{"compound": "monoclinic Hf5N6Sc", "space_group": "C2/m", "method": "r²SCAN", "ω_log (r2SCAN) [meV]": 26.9, "clean-limit London penetration depth (r2SCAN) [nm]": 34, "ξ_clean (r²SCAN) [nm]": 106, "relative spread of the superconducting gap Δk across the Fermi surface in r2SCAN [%]": 47, "r2SCAN-calculated λ × mean-squared phonon energy [meV²]": 1096}
{"compound": "trigonal Bi2Ga2Te5 (0001)", "space_group": "P-3m1", "method": "r2SCAN+rVV10", "work function Φ [eV]": 4.70}